Calculated properties

At the transition-state theory on rev-vdW-DF2//r2SCAN+rVV10 (no better than guessing on published processes) level, the initial uptake of (benzene)(1,3-cyclohexadiene)ruthenium with no inhibitor on bare Ru(0001) as against amorphous Al2O3 with 7.2 × 10¹⁴ OH/cm² (10 Pa precursor partial pressure) (remark: this method missed its lab check on sticking probabilities; first steps on ideal surfaces, not a film's selectivity; one patch of a glass that a learned potential made; the limits are for a further step that takes 1 s or no time; the slab has a lower form; this approach missed its lab check on selectivity; uptake on Al2O3 may be too low; uptake on Ru(0001) may be too high) shows a upper limit of log10 of the uptake rate on Ru(0001) over that on Al2O3 (150 °C) of 9.8, a upper limit of log10 of the uptake rate on Ru(0001) over that on Al2O3 (250 °C) of 11.6 and a upper limit of log10 of the uptake rate on Ru(0001) over that on Al2O3 (350 °C) of 12.8.